* elementary step MoI₄* → MoI₃* + I* on the Si-terminated (110) surface of Mo₃Si at a preadsorbed Si coverage of 8.9 nm⁻², 1.35 nm² of surface per periodic cell: RPBE//rev-vdW-DF2 reaction barrier measured from the adsorbed reactant 0.09 eV, energy of the activated complex relative to the reactant in the gas phase -0.71 eV, ΔE_a,app (covered − clean), with gas-phase reference states 0.99 eV
* the aqueous cleavage of the Ge-O bond of GeF3-OSi(OH)3 (a cluster model of a silicate of Ge) by F⁻, 3 further explicit waters, etchant at 1 mol/L, associative path: r2SCAN-D4/SMD//B3LYP-D4 (remark: this method missed its lab check; no saddle was found, so a constrained structure stands in for it; in ωB97M-V/SMD it lies below a neighboring minimum, so is no barrier from that side) ΔG_TS1 relative to the sum of the isolated reactants (Ge–F bond making, T = 25 °C) -1.1 kJ/mol
* MoN(0001)/w-Zn₀.₆₇Mg₀.₃₃O(0001)/MoN(0001) junction in short circuit with N termination of both electrodes, 8 cation monolayers, alloy ordered with zigzag chains of the minor cation, misfit taken up by straining the NiAs-type MoN, atomically abrupt interfaces, no domain walls: RPBE on r2SCAN+rVV10 geometries (remark: not checked against measurements; an electrode reconstructed; carriers spilled into the film in r2SCAN+rVV10, so barriers and fields reflect a pinned band edge, not the interface) out-of-plane electric field E_z inside the film (negative if antiparallel to P) -2.7 MV/cm
* O diffusion toward the bulk at the Mo/Si-terminated (110) face of MoSi₂ in its tetragonal form, oxygen at 1.9 atoms per nm², moving from its lowest energy minimum at depths up to 2.15 Å to its lowest at depths of 2.15 to 4.3 Å: BEEF-vdW + harmonic transition-state theory on rescaled rev-vdW-DF2 geometries and vibrations (remark: not checked against measurements; a host atom moved far off its site) decadic logarithm of the 200 °C rate coefficient in s⁻¹ -14.8, decadic logarithm of the 300 °C rate coefficient in s⁻¹ -10.0, decadic logarithm of the 400 °C rate coefficient in s⁻¹ -6.6
* cubic OsAl (Pm3̄m, No. 221), freestanding [110]-oriented nanowire, 0.45 nm in diameter,, 5 atoms per unit cell, composition Al₃Os₂: r2SCAN (remark: partly reconstructed from the ideal cut; magnetic here, unlike the bulk, perhaps spuriously) mean relative bond-length change Δd/d_0 on relaxing the ideal bulk-truncated structure 3.5 %, maximum internuclear distance across the wire 3.5 angstrom
* CH₃CH* on Al/Ru-terminated RuAl(110): optB88-vdW//rev-vdW-DF2 (remark: the same calculation in rev-vdW-DF2 missed its lab check; some starts fell apart, so it may be short-lived) formation energy with CH₄(g) and H₂(g) as reference states 1.24 eV
* polar orthorhombic HfO₂ (Pca2₁, No. 29), complex formed by a Sr dopant on a Hf site and a Ta dopant on a Hf site, charge 0, spin 1/2, about C1 symmetry, nucleus: Hf with 7 O at 2.02 to 2.25 Å, 2.08 Å from the atom with the most spin: PBEsol on HSE06 geometries (remark: this charge is never the stable one; the electron may be partly the host's own) Voronoi spin population of the atom -0.009 electrons
* antiparallel bilayer of BN sliding from Ab Ba to Ab Cb stacking, bottom-up stacking notation, uppercase anions: optB86b-vdW (remark: not checked against measurements; this method probably binds layers somewhat too strongly) interlayer binding energy (in Ab Ba stacking) 23.96 meV/Å², sliding barrier (out of Ab Ba stacking) 5.61 meV per unit cell, sliding barrier per area (out of Ab Ba stacking) 1.028 meV/Å², sliding barrier (out of Ab Cb stacking) 1.81 meV per unit cell
* cubic IrAl (Pm3̄m, No. 221), randomly distributed substitutional Cl on Ir sites, c = 11.8/100 per lattice site, or 24% relative to Ir sites only, static ions, directional average: r2SCAN + Kubo-Greenwood on PBEsol geometries (remark: spin-orbit coupling, which is left out, would probably raise it; the lattice partly rebuilt itself on relaxing; a cell changed shape, which a film might not allow; not fully relaxed) residual (zero-temperature) resistivity 294 μΩ-cm, residual electrical resistivity normalized by defect concentration 25 μΩ cm per % of sites
* w-AlN, complex formed by a Be dopant on an Al site and a Hf dopant on an Al site, lowest-energy structure taken separately for each charge: HSE06 (remark: its two charges lie on unlike sites or axes; not checked against measurements) defect level E(+1/0) − E_v, hydrostatic strain with ΔV/V₀ = -1.5% 0.384 eV, defect level E(+1/0) − E_v, hydrostatic strain with ΔV/V₀ = +1.5% 0.512 eV, CTL (+1/0) referenced to the valence band edge, -2% in-plane biaxial strain on (001) 0.624 eV, CTL (+1/0) referenced to the valence band edge, +2% in-plane biaxial strain on (001) 0.236 eV, Fermi level above E_V at which the stable charge state changes between +1 and 0, for the lowest-energy defect orientation at -1% strain under uniaxial stress along [100] 0.487 eV, Fermi level above E_V at which the stable charge state changes between +1 and 0, for the lowest-energy defect orientation at +1% strain under uniaxial stress along [100] 0.411 eV
* SiO₂(101) (α-cristobalite, 4.9 Cl/nm²), etch step (*O)3SiCl + HF(g) + NH3(g) → (*O)2SiClF + *OH + NH3(g) (HF breaking the Si-O back bond, with NH3 as the proton's relay), computational cell spanning 1.63 nm² in the surface plane: RPBE//r2SCAN+rVV10 (remark: not checked against measurements; a better way to the gas may need less) E_des of the gaseous product 0.09 eV
* uncharged 180° domain wall in an SnS-type monolayer of Ge2STe (Ge and S above, Ge and Te below), started on a row with a lower metal, two walls per 6 cells: PBEsol (remark: not checked against measurements; the wall may be at a saddle, and functionals differ widely) σ_DW (negative if stripe domains are more stable) 49.07 meV/Å, maximum polar displacement within a domain as a fraction of the single-domain value 0.88
* gallium zinc oxide (amorphous, 1 Ga per 1 Zn), Zn atom (bonded to 4 O at 1.94 to 2.05 Å), undefected host, quenched structure no. 5: LAK on r2SCAN geometries (remark: such values missed their lab check; a learned potential made the glass) ⁶⁷Zn quadrupole coupling C_Q (eQV_zz/h) 7.2 MHz
* Si₀.₅Ge₀.₅(100) with OH at each dimer's Si site and H at its Ge site, arranged on alternate sides of the dimer row, band of the O-H stretch of OH bonded to Si (3 modes per cell) at the reacting site before the step O-H* + MoO2Cl2 → O-MoO2Cl* + HCl, cell covering 1.2 square nanometres: PBEsol (remark: not checked against measurements; one random arrangement of the alloy) absolute IR intensity A per cell (E-field perpendicular to the surface) 42 km/mol
* hydroxyl-terminated hexagonal La₂O₃(0001) with a surface OH density of 10.0 nm⁻², reaction O-AlEt2* + H2O → O-AlEt(OH)* + C2H6 (co-reactant's ligand exchange; following O-H* + AlEt3 → O-AlEt2* + C2H6; the grafted Al is bonded to one O and one OH of the surface), cell cross-section 1.20 nm² parallel to the surface: HSE06-D3(BJ)//r2SCAN+rVV10 (remark: r2SCAN+rVV10 missed its lab check on barriers; a higher saddle may lie on the way; the barrier may be largely the molecule's release from another site; the saddle covers only a later part of the step; the saddle covers only part of the step) energy barrier of the reverse surface reaction, from adsorbed products 2.06 eV
* reaction Al(C₂H₅)₃* → Al(C₂H₅)₂* + C₂H₅* on the Al/Ni termination of NiAl(110) precovered by iPr-amd at 1.2 per nm², 1.64 nm² cell, iPr-amd: N,N'-diisopropylacetamidinate: harmonic transition-state theory on optB88-vdW//rev-vdW-DF2 (remark: the same calculation in rev-vdW-DF2 missed its lab check on clean surfaces' barriers; an earlier saddle may be higher; may be too fast, as any rise to the separated fragments isn't counted) base-10 logarithm of the reaction probability per incident gas molecule at 300 °C, if not blocked by the layer -4.2
* antipolar Pbca phase of Hf₀.₅Zr₀.₅O₂ with 6.25% of the cations replaced by La, another 3.12% by Ce and 1.56% of the O atoms removed for charge compensation, fully relaxed Zr₁₅Hf₁₄La₂CeO₆₃ supercell, one special quasi-random structure: r2SCAN+rVV10 ECN(La) 6.6, mean bond length of lanthanum atoms 2.392 angstrom, ECN(Hf) 6.7, mean bond length of hafnium atoms 2.130 angstrom, ECN(Zr) 6.7, mean bond length of zirconium atoms 2.152 angstrom
* Li_Mo substitutional defect in amorphous Mo₂C, site-averaged: PBEsol on r2SCAN geometries (remark: not checked against measurements; a learned potential made the glass) substitution energy relative to bulk Li and bulk Mo 0.61 eV
* bond scission in Ta(CO)₂* to give Ta(CO)* and CO* on the N-terminated ε-TaN(101̄1) slab: optB88-vdW//rev-vdW-DF2 (remark: the same calculation in rev-vdW-DF2 missed its lab check; the top lies below the separated reactants or products) reaction barrier measured from the adsorbed reactant 0.80 eV
* wurtzite GaN (P63mc), interstitial Au, charge +2, spin 1/2, about Cs symmetry, nucleus: N with 4 Ga at 1.92 to 1.95 Å, 2.91 Å from the atom with the most spin, mean of 2 alike: r2SCAN on HSE06 geometries Voronoi spin population of the atom 0.035 electrons
* acidic Si-O hydrolysis of SiF₃-OZr(OH)₃ (Zr silicate cluster) with H₃O⁺(aq), 3 additional explicit water molecules, 1 M etchant, associative mechanism: r2SCAN-D4/SMD//B3LYP-D4 (remark: this method missed its lab check; the metal has fewer neighbors than in many solids, so may react far more easily than its film; the metal may hold too few waters; forms with a further bridge, which can be much lower, were left out) Gibbs free energy barrier at 25 °C (largest rise from the reactants or any preceding minimum) 49.2 kJ/mol, lg(k/s⁻¹) per bond from Eyring theory at 25 °C and c(etchant) = 1 mol/L 4.2
* rupture of the Si–N linkage upon HF₂⁻ attack on Si(NH₂)₃–NH₂ (a molecular model of silicon nitride) in aqueous media, 6 additional explicit water molecules, 1 M etchant, associative mechanism: ωB97M-V/SMD//B3LYP-D4 (remark: this method missed its lab check; ωB97M-V's Si-N barriers are far below those from measured etch rates) Gibbs free energy barrier at 25 °C (largest rise from the reactants or any preceding minimum) 22.7 kJ/mol, lg(k/s⁻¹) per bond from Eyring theory at 25 °C and c(etchant) = 1 mol/L 8.8
* gas-phase dissociation ZnMe(SiCl3) → ZnMe + SiCl3: CCSD(T)//ωB97X-D3(BJ) (remark: not checked against measurements) bond dissociation energy (BDE) at 0 K 3.19 eV
* the gas-phase ligand exchange Ti(CH3CH(CH3)O)4 + BH3 → TiH(CH3CH(CH3)O)3 + BH2OCH(CH3)2: r2SCAN-D4//ωB97X-D3(BJ) (remark: not checked against measurements) reaction enthalpy ΔH_r (298 K) -1.0 kJ/mol